Computed values

DFT-r2SCAN predicts that Mg2CaF6 [C2/m] has an energy separation ΔE to the next valence band of 0.00 eV.
DFT-r2SCAN gives RhV3Hf2 [R-3m] a main component Vzz of the EFG tensor at Hf of -10.3 ×10²¹ V/m², an EFG asymmetry parameter η at the Hf site of 0.00, a Hf quadrupolar coupling constant CQ (absolute value) of 837 MHz, a maximum hafnium nuclear quadrupole resonance (NQR) frequency of 179 MHz, a main component Vzz of the EFG tensor at V of 0.97 ×10²¹ V/m² and an EFG asymmetry parameter η at the V site of 0.90.
DFT-r2SCAN predicts that Zr2Cu2Zn [P4/mbm] has an interband ε2 at 0.5 eV of 53, an interband ε2 at 0.75 eV of 41, an interband ε2 at 1 eV of 34, an interband ε2 at 1.25 eV of 27, an interband ε2 at 1.5 eV of 27 and an interband ε2 at 2 eV of 22.
DFT-r2SCAN gives Fe3AuAl4 [P4/mmm] a slope of ln(magnetic moment) vs. ln(volume) of 2.30 and a bulk modulus (K) of 131 GPa.
DFT-r2SCAN gives Ge14Si15P3 [P1] an avg. Bader vol. (Ge) of 22.3 Å3, an avg. Bader vol. (Si) of 18.8 Å3 and an avg. Bader vol. (P) of 25.6 Å3.
r2SCAN+U gives MnSnF4 [P-1] an electron effective mass me* at 8° from c of 0.48 m0, an effective electron mass at 22° to the [110] direction of 0.81 m0 and an effective electron mass at 13° to the [1−10] direction of 0.85 m0.
DFT-r2SCAN predicts that AlY [Pm-3m] has an unscreened Drude plasma energy of 3.78 eV, a lowest plasmon energy of 13.70 eV, an interband threshold energy Eib of 0.44 eV, a localized surface plasmon resonance quality factor −ε1/ε2 at 633 nm of 0.05, an absorptance averaged over the solar spectrum in the opaque limit of 42 % and a light transmittance τv of a 10 nm layer of 15 %.
DFT-r2SCAN predicts that ScAgSrSe3 [P2_1/m] has an elastic stiffness constant C44 of 28.5 GPa, an elastic stiffness constant C55 of 22.3 GPa, an elastic stiffness constant C66 of 38.5 GPa, an elastic stiffness constant C15 of -9.5 GPa, an elastic stiffness constant C25 of 1.7 GPa and an elastic stiffness constant C35 of 4.4 GPa.
r2SCAN+rVV10 gives Cs2TlBiBr6 [P21/c] a number of 5p electrons per cesium atom in filled states of 6.0, a normalized first moment of the occupied Cs 5p projected density of states about the VBM of -7.68 eV, a number of 6s electrons per thallium atom in filled states of 1.9, a normalized first moment of the occupied Tl 6s projected density of states about the VBM of -4.03 eV, a number of 6p electrons per thallium atom in filled states of 0.9 and a number of 6s electrons per bismuth atom in filled states of 2.0.
DFT-r2SCAN predicts that IrCoZrSc [F-43m] has an interband ε2 at 3 eV of 16 and an interband ε2 at 5 eV of 15.
DFT-r2SCAN gives KAsP2O8 [P-3] a main component Vzz of the EFG tensor at K of 2.52 ×10²¹ V/m², an EFG asymmetry parameter η at the K site of 0.00, a K quadrupolar coupling constant CQ (absolute value) of 3.67 MHz, a maximum potassium nuclear quadrupole resonance (NQR) frequency of 1.84 MHz, a main component Vzz of the EFG tensor at As of 0.32 ×10²¹ V/m² and an EFG asymmetry parameter η at the As site of 0.00.
DFT-r2SCAN predicts that Rh2Ir [Immm] has an average Rh Bader charge of 0.06 e and an average Ir Bader charge of -0.12 e.